Simulation summary

crystal; system; functional; remark; result
(101)-oriented alpha-cristobalite SiO2 with 4.9 Q3 Si-OH surface sites per nm²; band of the C-H stretch of CH3 bonded to N (2 modes per cell) at the reacting site after the step O-HfCl3* + Me2NNH2 → O-HfCl2(NHNMe2)* + HCl (earlier: HfCl4 binds at O-H and loses Cl as HCl), 1.6 nm² surface cell; PBEsol; "such values missed their lab check in r2SCAN+rVV10; the product may have lower forms"; ω_harm (intensity-weighted mean) 3019 1/cm
H-terminated Si(111) (apart from the reaction site); "band of the Si-Si stretch of SiH3 bonded to Si (mixed with the motion of the slab's own bonds; 2 modes per cell) at the reacting site after the step Si2H6(g) → SiH3* + SiH3* (at two neighbouring top atoms (bare Si and bare Si)), 1.2 nm² surface cell"; r2SCAN+rVV10; the product may have lower forms; "ω_harm (intensity-weighted mean) 455 1/cm; ω_harm (D in place of H) 445 1/cm"
amorphous InGaZnO4 surface with 6.9 OH groups per nm²; "loss peak (mostly the bend of OH bonded to Ga and In; the lower in wavenumber of 2 such) in the infrared difference spectrum (after less before, reacting groups only, field normal to the surface, 20 cm-1 line width) of the step O-H* + O-WF5* → (O)2WF4* + HF (earlier: WF6 binds at O-H and loses F as HF), 1.2 nm² surface cell"; r2SCAN+rVV10; "such values missed their lab check in r2SCAN+rVV10; one small patch, and a learned potential made the glass; the product may have lower forms"; ν̃_harm 1026 1/cm